amorphous SiO2 with 4.1 OH per nm², intact adsorbed Hf(OiPr)4, coverage 0.34 per nm²
functional: r²SCAN on r²SCAN+rVV10 geometries
remark: one small patch, and a learned potential made the glass; the surface is metastable, as it has a lower form; at best metastable, as a reacted form is lower
ΔVL on adsorption with respect to the adsorbate-free substrate: -0.18 eV

clean (0001) face of Al2O3 in the alpha phase, intact adsorbed PCl3, coverage 0.73 × 10¹⁴ cm⁻²
functional: r²SCAN on r²SCAN+rVV10 geometries
remark: at best metastable, as a reacted form is lower
ΔVL on adsorption with respect to the adsorbate-free substrate: -0.41 eV

amorphous Ta2O5 with 4.7 OH groups/nm², intact adsorbed pyridine, coverage 0.79 × 10¹⁴ cm⁻²
functional: r²SCAN on r²SCAN+rVV10 geometries
remark: one small patch, and a learned potential made the glass; the surface is metastable, as it has a lower form
ΔVL on adsorption with respect to the adsorbate-free substrate: -0.08 eV

hydroxylated w-ZnO(0001) with a bridging OH coverage of 5.6 nm⁻², reacted AlEt3 (split into C4H10Al (on O) and C2H5 (on Zn)), coverage 0.92 × 10¹⁴ cm⁻²
functional: r²SCAN on r²SCAN+rVV10 geometries
remark: the slab has an unscreened polarization field; other products may be lower
ΔVL on adsorption with respect to the adsorbate-free substrate: 1.38 eV